Computed values

| Compound | System | Functional | Remark | Shortest adsorbate–surface O–W distance [Å] | Longest adsorbate–surface O–W bond [Å] | Vertical distance above the highest heavy atom of the adsorbate-free surface [Å] |
|---|---|---|---|---|---|---|
| adsorbate-free W (110) facet | O atom (bonded to 3 W of the surface) of reacted NO (split into N (on W) and O (on W)), adsorbate coverage of 0.88 per nm² | r2SCAN+rVV10 | other products may be lower | 2.04 | 2.08 | 1.2 |